DFT results

C absorbed interstitially just under the (100) surface of Ir, 1.7 C atoms/nm², most stable site 2.15 to 4.3 Å deep | r²SCAN+rVV10 on rescaled rev-vdW-DF2 geometries (remark: the same calculation in rev-vdW-DF2 missed its lab check on pure metals; the real surface reconstructs, unlike this one) | E_abs (C reference: CH₄(g) − 2 H₂(g), exothermic if < 0): 3.71 eV | energy relative to adsorbed C: 2.75 eV